[LDA] bilayer of MoSSe (Se-Mo-S from the bottom) on WSe2 sliding from AbA BaB to AbA CbC stacking, site letters run upward, cations lowercase and anions uppercase, layers constrained to equal in-plane lattice constants (remark: not checked against measurements): peak interfacial shear stress for layers sliding out of the AbA BaB configuration = 877 MPa
[harmonic transition-state theory on optB88-vdW//rev-vdW-DF2] reaction MoH((CH3)3CN)2Cl* + H* → Mo((CH3)3CN)2Cl* + H2* on Mo(110) (remark: the same calculation in rev-vdW-DF2 missed its lab check on barriers; a ligand is bound by another atom than usual; probably too high; only an estimate, as no saddle converged; further bonds break past the saddle): log10 k_fwd (s⁻¹ per site, unit coverages) at 200 °C = -1.1, log10 k_fwd (s⁻¹ per site, unit coverages) at 300 °C = 1.7, log10 k_fwd (s⁻¹ per site, unit coverages) at 400 °C = 3.7
[r2SCAN+rVV10] H-covered Si(001)-2×1 with rebonded SB steps, reaction SiCl2(g) + H* → SiHCl2* (insertion in a surface bond) at a surface Si atom that is rebonded to a step, 4.73 nm² cell: bond distance of the new Si-Si bond in the product state = 2.33 angstrom, length of the newly formed Si-H bond in the product = 1.48 angstrom
[r2SCAN ΔSCF on r2SCAN+rVV10 geometries] (10-10)-oriented GaN whose outermost Ga atoms each carry one NH2 and whose outermost N atoms each carry one H, O atom (in ClMoO2; bonded to Mo) of the adsorbed product of the step N-H* + MoO2Cl2 → N-MoO2Cl* + HCl, 1.01 nm⁻² coverage (remark: its lab check passed, but had no case like this; the product may have lower forms; less sure, as electrons probably drifted into a level that the hole pulls down): O 1s core-level binding energy (CLBE, from the surface's pre-adsorption vacuum level, aligned to one measured peak) = 534.76 eV
[r2SCAN ΔSCF] α-quartz SiO2 (P3221), F on O's site next to Zr on Si's site, charge +1, atom: F with 1 Si at 1.59 Å, part of the defect (remark: such values missed their lab check, which had only other elements): F 1s core-level binding energy shift relative to substitutional F on the O site in charge state +1 = -3.25 eV, initial-state component of the F 1s XPS chemical shift, referenced to fluorine substituting for oxygen in the +1 charge state = -3.47 eV, final-state contribution to the F 1s core-level shift relative to F on the O site in charge state +1 = 0.22 eV
[r2SCAN on r2SCAN+rVV10 geometries] amorphous phase of CaMgSi2O6, reaction Si-O + H2O → Si-OH + H-O of one molecule with one Si-O bond, one site chosen for a low-lying TS, bond length 1.61 Å, attacked Si neighbors: 4 O, leaving O neighbors: 1 Si + 3 Ca, angles to the bond: 94°, 105°, 136° (remark: not checked against measurements; a learned potential made the glass; other bonds change too; the search is unsure in glasses with a metal): ΔE(free molecule + empty glass → pre-reaction complex) = -0.59 eV
[transition-state theory on optB88-vdW//r2SCAN+rVV10] clean C54-TiSi2(001), reaction Hf(OiPr)4 → C12H27HfO4* + H* (by C-H scission; Hf(OiPr)4 = tetraisopropoxohafnium), lateral cell area 1.57 nm², under 10 Pa of gas (remark: r2SCAN+rVV10 missed its lab check on sticking probabilities; assumes that the H is carried off; includes a rearrangement of the surface; the slab has a lower form; with estimated vibrations): log10(r_net / s⁻¹) per site at 150 °C, competing reactions neglected = 0.7, log10(r_net / s⁻¹) per site at 250 °C, competing reactions neglected = 2.8, log10(r_net / s⁻¹) per site at 350 °C, competing reactions neglected = 3.8, log10(r_net / s⁻¹) per site at 450 °C, competing reactions neglected = 4.0
[B3LYP-D4/C-PCM] second saddle point along the reaction coordinate for Si–Ge cleavage by OH⁻ in water (SiGe modeled as a Si(GeH3)(OH)2-GeH3 cluster), 3 further explicit waters, etchant at 1 mol/L, associative path; at this point: Si-Ge breaks: length of the Si–Ge bond to the leaving group = 2.901 angstrom, unsigned wavenumber of the imaginary mode = 58 cm⁻¹
[r²SCAN] ZnO (P63mc) at a doping level of 1.2×10²¹ cm⁻³ (2.78% substitution of Zn by Sb), ordered neutral dopants, r2SCAN lattice parameters of the pristine host, site symmetry 3m (remark: not checked against measurements; another form is close in energy, and other methods may prefer it): eigenstrain along the c axis = 1.028 %, lattice strain perpendicular to the c axis upon cell relaxation = 0.228 %, linear lattice strain per unit dopant concentration = 4.21 Å^3, calculated ΔEg from dopant-induced strain only = -0.032 eV
[ωB97X-D3(BJ)] gaseous PtO(OH)⁻, triplet, anion of: hydroxooxoplatinum: mode 1 harmonic frequency (6 modes sorted low to high) = 183 cm⁻¹, mode 2 harmonic frequency (6 modes sorted low to high) = 184 cm⁻¹, mode 3 harmonic frequency (6 modes sorted low to high) = 571 cm⁻¹, mode 4 harmonic frequency (6 modes sorted low to high) = 709 cm⁻¹, mode 5 harmonic frequency (6 modes sorted low to high) = 866 cm⁻¹, mode 6 harmonic frequency (6 modes sorted low to high) = 3868 cm⁻¹
[scalar-relativistic r2SCAN] isolated neutral In–Lu diatomic system, lowest-energy electronic solution found: splitting between the two lowest-energy electron configurations found (R = 0.9 Å) = 0.64 eV, splitting between the two lowest-energy electron configurations found (R = 1 Å) = 0.35 eV, splitting between the two lowest-energy electron configurations found (R = 1.1 Å) = 0.13 eV, splitting between the two lowest-energy electron configurations found (R = 1.2 Å) = 0.34 eV, splitting between the two lowest-energy electron configurations found (R = 1.3 Å) = 0.33 eV, splitting between the two lowest-energy electron configurations found (R = 1.4 Å) = 0.16 eV
[HSE06 ΔSCF on r2SCAN+rVV10 geometries] hydroxyl-covered (0001) face of alpha-Al2O3 bearing 15.3 bridged OH groups per square nanometre, C atom (bonded to 2 H, N and C; one of 4 alike) of intact adsorbed Zr(NEtMe)4, 0.73 nm⁻² coverage (remark: not checked against measurements): core-level C 1s binding-energy shift (relative to C bonded to 2 H, N and C in gaseous Zr(NEtMe)4) = -1.02 eV
[PBEsol + Kubo-Greenwood] HfN (hafnium nitride) (Fm-3m, #225), carbon atoms randomly occupying nitrogen lattice sites, mean over directions with stationary atoms, defect-to-lattice-site ratio 2.9:100, or 6% of the nitrogen positions (remark: not checked against measurements): residual electrical resistivity = 1.9 μΩ-cm, specific residual resistivity of the defects ρ0/c = 0.66 μΩ cm per % of sites
[LDA] anatase-type TiO2 containing 1 oxygen vacancy and 1 Ti-site Pb for every 16 formula units, lowest-energy config. found, stress = 0, SG Pm, ideal anatase axes a ≤ b (remark: not checked against measurements): unit cell parameter a = 3.733 angstrom, unit-cell dimension b = 3.754 angstrom, unit-cell edge length c = 9.583 angstrom, volume per f.u. = 33.57 Å^3, largest deviation of α, β or γ from 90° = 0.9 degrees
[LAK with a full core hole on r2SCAN geometries] amorphous InGaZnO4, O atom (neighbours Ga at 1.84 Å (which has 4 O), Zn at 1.95 Å (4 O), In at 2.07 Å (5 O)), defect-free, quenched sample 2, 1 eV broadening, energy scale calibrated to ZnO's measured peak (remark: not checked against measurements; a learned potential made the glass): X-ray absorption cross-section σ at O K-edge peak 1 of 4 = 0.80 Mb, O K-edge XAS peak cross-section (peak 2 of 4) = 0.98 Mb, σ_abs at the 3rd of 4 O K-edge peaks = 0.40 Mb, σ_peak (O K-edge, peak 4 of 4) = 0.46 Mb
[r²SCAN] amorphous multicomponent oxide with In, Ga and Zn cations in a mole ratio of 1:4:1, O atom (bonded to 1 In and 2 Ga; 3.64 Å from the defect) at interstitial H (charge -1; as H on metal; nearest metals Zn at 1.6 Å, Ga at 1.8 Å, Ga at 2.7 Å, Ga at 3.4 Å and Ga at 3.4 Å) (remark: such values missed their lab check; a learned potential made the glass; usually not the lowest form at this charge): ¹⁷O NMR quadrupolar coupling parameter C_Q = 5.41 MHz, electric-field-gradient (EFG) asymmetry η = 0.10
[r2SCAN-D4//ωB97X-D3(BJ)] the gas-phase dissociative electron attachment e⁻ + InMe2Cl → InMe2 + Cl⁻ (remark: not checked against measurements): thermochemical threshold Eth(0 K) = 0.72 eV
[RPBE ΔSCF on r2SCAN+rVV10 geometries] bare NiAl(110), O atom (bonded to C and Si, and to Al of the surface; O-C 1.45 Å, O-Si 1.74 Å, O-surface Al 2.07 Å) of intact adsorbed Si(OEt)4, coverage 1.08 per nm² (remark: not checked against measurements; partly dissociated, with a bond stretched by over 18%): core-level O 1s binding-energy shift (relative to O bonded to C and Si in gaseous Si(OEt)4, after adding the adsorbate-free surface's work function) = -0.34 eV
[PBE0-D3(BJ)] the gas-phase reaction Ge(iBu)4 → Ge(iBu)3 + iBu: length of the Ge-C bond to the dissociating ligand before dissociation = 1.971 angstrom, cumulative Wiberg-Mayer bond order of the leaving ligand to the remaining fragment = 0.90, reciprocal of the compliance constant of the bond that breaks = 238 N/m, sum of Bader atomic charges over the leaving ligand in the reactant = -0.39 e, ΔE_elec for dissociation into unrelaxed fragments = 365 kJ/mol
[HSE06-D3(BJ)//r2SCAN+rVV10] H/Si0.5Ge0.5(100)-(2×1) (two H per dimer, one on each atom), reaction AsH3 → AsH2* + H* (opening one of the surface's Si-Ge bonds), 1.22 nm² of surface per supercell (remark: r2SCAN+rVV10 missed its lab check on barriers; one random arrangement of the alloy): activation energy Ea referenced to the adsorbed state = 1.76 eV, energy of the transition state with respect to the separated reactants = 1.40 eV
[r2SCAN+rVV10 with HSE06 band edges] cristobalite-like GeSe2 (I-42d), interstitial Si (remark: a lower state may be missing): zero-phonon line for electron capture in charge state +1 = 1.34 eV, lattice relaxation energy for electron capture by the +1 charge state = 0.40 eV, mean energy of the phonons coupled to electron capture by a center of charge +1 = 17 meV, Huang–Rhys factor (lower bound) for electron capture in the +1 charge state = 24.0, classical activation energy for non-radiative electron capture by a centre of charge +1 = 0.55 eV, luminescence band width at room temperature for capture of an electron by the defect with charge +1 = 0.34 eV
[HISS] near-interfacial V_O in model 2 of an amorphous SiO2/InGaZnO4 bilayer, both layers amorphous, z = 4.4 Å into a-SiO2 (z = 0 at interface 1), bonding neighbors: 2 Si (remark: one site in one model; a nearby site is lower; a lower state of another sort isn't counted; not converged with the cell's size; the same calculation in HSE06 missed its lab check): (+2/0) charge transition level above the VBM of amorphous InGaZnO4 = 2.41 eV
[LAK + Boltzmann transport with a constant relaxation time] LuIrSn intermetallic (P-62m, #189), r2SCAN-optimized geometry (remark: the same calculation in r2SCAN missed its lab check on Hall coefficients for a constant mean free path; a component's sign depends on the scattering that is assumed; so anisotropic that a polycrystal's value can lie far from the mean): weak-field ordinary Hall coefficient at 295 K with the magnetic field along the a axis = 0.647 ×10⁻¹⁰ m³/C, low-field ordinary RH (295 K, H ∥ c) = 16.2 ×10⁻¹⁰ m³/C, ordinary RH at 295 K (low-field limit, directional average, negative if electron-like) = 5.82 ×10⁻¹⁰ m³/C
[RPBE at r2SCAN's lattice] wurtzite ZnO (P63mc), N on O's site next to a vacancy of O, charge -1, Cs symmetry, local vibrational mode: the 3rd highest of 3, mainly a stretch of Zn-N (remark: its lab check passed, but had no case like this; may lie within the host's longitudinal optical band): harmonic wavenumber = 602 cm⁻¹